Computed values

Task: estimate the PBE+U result for SrEu2In4Sn [Cmcm, orthorhombic].
Answer: E_f -0.52 eV per atom

Q: What does LDA give for ordered Zn0.8Hg0.2S [I-4m2, tetragonal]?
A: The elastic modulus C13 is 71.48 GPa, the elastic modulus C33 is 110.9 GPa, the elastic modulus C44 is 35.56 GPa, the Poisson's ratio (Hill) is 0.349, the aggregate compressional wave velocity V_P is 4.811 km/s and the polycrystalline transverse sound velocity is 2.317 km/s.

Task: estimate the PBEsol result for HfTiMoN3 [P3m1].
Answer: unit-cell parameter a 3.062 angstrom, lattice parameter c 7.517 angstrom, density ρ 9.912 g/cm3, mean nearest-neighbor separation 2.152 angstrom, minimum distance from Hf to its nearest neighbors 2.189 angstrom and longest Hf bond length in the first coordination shell 2.202 angstrom

Q: What does PBE give for ordered Ge0.7Si0.3 [R3m, rhombohedral] (+4.5% axial strain in the [0001] direction)?
A: The energy relative to the unstrained structure is 19.25 meV/atom and the uniaxial stress σ (positive in tension) is 5.689 GPa.